Calculated properties

formula & symmetry & case & method & energy relative to the diamond structure [meV/atom] \\
\hline
C & R-3m & started as R-3m (form 2) & GFN1-xTB (tight binding) & 215.6 \\